| Crystal | Space group | Method | Remark | Result |
|---|---|---|---|---|
| Y2CuGa | Fm-3m | PET-OMAD-S (machine-learned potential) | - | shear modulus (Hill average) 32.99 GPa; Young's modulus (Hill average) 84.91 GPa; elastic constant C11 98.12 GPa; elastic constant C12 50.59 GPa; elastic constant C44 41.09 GPa; Poisson's ratio (Hill average) 0.287 |
| La5TiIn2N2 | I4/mmm | HSE06 | - | shear modulus (Hill average) 47.67 GPa; Young's modulus (Hill average) 118.2 GPa; elastic constant C11 119.5 GPa; elastic constant C12 47.87 GPa; elastic constant C13 51.32 GPa; elastic constant C33 142.6 GPa |
| MgSc3FeCo | I4/mmm | PBEsol | - | shear modulus (Hill average) 43.09 GPa; Young's modulus (Hill average) 109.7 GPa; highest zone-centre vibration of the computed cell 311.9 cm⁻¹; energy of mixing from MgSc3Co2 and MgSc3Fe2 in the P4/mmm structure -12.70 meV/atom; Poisson's ratio (Hill average) 0.273; longitudinal speed of sound in a polycrystal 5.616 km/s |
| Cd2Hg2SeTe3 | Pmm2 | LDA | - | shear modulus (Hill average) 14.80 GPa; Young's modulus (Hill average) 40.33 GPa; Poisson's ratio (Hill average) 0.362; longitudinal speed of sound in a polycrystal 3.100 km/s; transverse speed of sound in a polycrystal 1.440 km/s; elastic Debye temperature 152.7 K |
| Zn6S3Se2Te | P-4m2 | Stillinger-Weber (force field) | - | shear modulus (Hill average) 35.20 GPa; Young's modulus (Hill average) 93.32 GPa; elastic constant C11 144.6 GPa; elastic constant C12 58.26 GPa; elastic constant C13 70.47 GPa; elastic constant C33 116.5 GPa |
| SrCaTi2SnO8 | Cm | Hartree-Fock | doubtful: the cell is unstable against strain in DFT | shear modulus (Hill average) 62.12 GPa; Young's modulus (Hill average) 162.5 GPa; Poisson's ratio (Hill average) 0.308; longitudinal speed of sound in a polycrystal 7.109 km/s; transverse speed of sound in a polycrystal 3.745 km/s; elastic Debye temperature 522.8 K |
| K4Na3LiS2Se2 | Fmm2 | PBEsol | - | shear modulus (Hill average) 13.28 GPa; Young's modulus (Hill average) 33.65 GPa; highest zone-centre vibration of the computed cell 303.6 cm⁻¹; energy of mixing from K2Li2SSe and K2Na2SSe in the P4mm structure 12.54 meV/atom; Poisson's ratio (Hill average) 0.267; longitudinal speed of sound in a polycrystal 4.141 km/s |
| CeZn2GaAl | Imm2 | PET-OMat-S (machine-learned potential) | - | shear modulus (Hill average) 46.97 GPa; Young's modulus (Hill average) 115.5 GPa; Poisson's ratio (Hill average) 0.230; longitudinal speed of sound in a polycrystal 4.592 km/s; transverse speed of sound in a polycrystal 2.721 km/s; elastic Debye temperature 334.8 K |
| YSc2Ni3 | P4/mmm | PET-OMat-S (machine-learned potential) | - | shear modulus (Hill average) 36.31 GPa; Young's modulus (Hill average) 96.80 GPa; elastic constant C11 141.7 GPa; elastic constant C12 72.44 GPa; elastic constant C13 72.30 GPa; elastic constant C33 151.1 GPa |
| HfNi4Au | F-43m | MACE-MPA-0 (machine-learned potential) | - | shear modulus (Hill average) 86.26 GPa; Young's modulus (Hill average) 226.2 GPa; elastic constant C11 301.4 GPa; elastic constant C12 149.1 GPa; elastic constant C44 93.73 GPa; Poisson's ratio (Hill average) 0.311 |
| Cs3SO4F | P-43m | PBEsol | - | shear modulus (Hill average) 12.02 GPa; Young's modulus (Hill average) 31.36 GPa; elastic constant C11 42.65 GPa; elastic constant C12 18.82 GPa; elastic constant C44 12.09 GPa |
| Nb2CrCu | Fm-3m | PET-OMAD-S (machine-learned potential) | - | shear modulus (Hill average) 23.86 GPa; Young's modulus (Hill average) 68.52 GPa; elastic constant C11 198.7 GPa; elastic constant C12 168.0 GPa; elastic constant C44 32.05 GPa; Poisson's ratio (Hill average) 0.436 |
| VFe2 | I4/mmm | MACE-MPA-0 (machine-learned potential) | - | shear modulus (Hill average) 75.58 GPa; Young's modulus (Hill average) 197.5 GPa; elastic constant C11 229.0 GPa; elastic constant C12 138.5 GPa; elastic constant C13 133.1 GPa; elastic constant C33 269.7 GPa |
| Ta2GaB | P63/mmc | PET-OMat-S (machine-learned potential) | - | shear modulus (Hill average) 103.2 GPa; Young's modulus (Hill average) 256.6 GPa; elastic constant C11 279.2 GPa; elastic constant C12 101.3 GPa; elastic constant C13 112.8 GPa; elastic constant C33 285.9 GPa |
| ZnCd2HgS3Se | Pm | Stillinger-Weber (force field) | - | shear modulus (Hill average) 33.66 GPa; Young's modulus (Hill average) 86.42 GPa; highest zone-centre vibration of the computed cell 414.4 cm⁻¹; energy of mixing from Cd3HgS3Se and Zn3HgS3Se in the Amm2 structure 13.41 meV/atom; Poisson's ratio (Hill average) 0.284; longitudinal speed of sound in a polycrystal 4.426 km/s |
| K2CdGeSe4 | I-42m | PET-OMat-S (machine-learned potential) | - | shear modulus (Hill average) 10.03 GPa; Young's modulus (Hill average) 25.82 GPa; elastic constant C11 33.12 GPa; elastic constant C12 13.09 GPa; elastic constant C13 7.47 GPa; elastic constant C33 64.45 GPa |